Simulation summary

When W2SeTe3 [#156] (+2.4% biaxial strain in the (0001) plane) is calculated with rVV10, the lowest zone-centre optic mode frequency (negative when imaginary) is 20.36 cm⁻¹.
We ran CHGNet 0.3.0 (machine-learned potential) on GaInPSb [#25] (+1% biaxial strain in the (001) plane) (remark: doubtful: it relaxed to a cell whose proportions differ from the given one's by over 8%) and found that its lowest zone-centre optic mode frequency (negative when imaginary) is 44.66 cm⁻¹.
We ran PET-OMat-S (machine-learned potential) on V2WHfSi4 [#6] and found that its lowest zone-centre optic mode frequency (negative when imaginary) is 124.3 cm⁻¹.
We ran LDA on Al2AsSb [#160] and found that its lowest zone-centre optic mode frequency (negative when imaginary) is 60.36 cm⁻¹.